DFT results

With PET-MAD-S 1.6 (machine-learned potential), we obtain for ordered AlP₀.₂As₀.₈ (Cm) a bulk elastic modulus of 70 GPa. With revPBE, we obtain for the (010) surface of WP2 (Cmc21) (11.1 Å film) a density of states within about 0.2 eV of the Fermi energy of 0.362 states/eV per atom.